compound  case  method  calculated Eg^dir [eV]
BiInSeTe2  sheet  HSE06  1.379
Bi2Se2Te  2D form, two monolayers in the same orientation, selenium above selenium  PBE0@PBE  2.160
ordered In0.5Ga0.5S0.5Te0.5  2D form, bilayer, 180° twist, S above a hollow site  HSE06  1.741
GaSe  sheet  PBEsol+D3(BJ)  2.043
Al2SeS  sheet, two layers, parallel, Se over Al  PBE  2.551
PtSe2  2D form, two monolayers in the same orientation, selenium above selenium  HSE06  1.573
InSScTe2  2D form  HSEsol  1.704
Al2TeSe  sheet, two layers, turned 180°, Se over Te  LDA  1.689
SbScTe3  2D form  PBE+D3(BJ)  1.060
S2W  2D form, double layer, interlayer rotation 180°, S–S eclipsed across the interface  LDA  1.913
PtSSe  sheet, two layers, parallel, Se over S  r²SCAN+rVV10  1.235
BiS4SbSn  2D form, bilayer, 0° twist, S atop Sb  PBE0@PBE  1.540
AsBrZr  2D form, two monolayers in the same orientation, arsenic above arsenic  HSE06@PBE  1.753
InGaS2  sheet  SCAN  2.441
BiSbSe3  sheet, two layers, turned 180°, Se over a deeper Se  HSE06  0.898
S2Zr  2D form  PBE  1.525
GaS  2D form, bilayer, 180° twist, S on top of Ga  HSE06@PBE  3.134
Sb2SnTe4  2D form  r2SCAN  0.851
S2Sn  2D form, bilayer, 0° twist, S atop Sn  HSE06+D3(BJ)  2.439
InS  2D form, double layer, interlayer rotation 180°, S–S eclipsed across the interface  PBE+D3(BJ)  1.628
ordered GaTe0.5Se0.5  2D form, bilayer, 180° twist, Te above a hollow site  LDA  0.910
SSeZr  2D form, double layer, interlayer rotation 180°, S–S eclipsed across the interface  HSEsol  1.933
MgCl2  sheet, two layers, turned 180°, Cl over Cl  HSEsol  7.223
InSe  2D form, bilayer, 180° twist, Se above a hollow site  PBE+D3(BJ)  1.053